Crystal & Symmetry & Method & Density of states N(E) averaged over approximately E$_{F}$ ± 0.2 eV [states/eV per atom] \\
\hline
K$_{2}$ZrMoO$_{6}$ & P4/mmm & GGA-PBEsol & 0.108 \\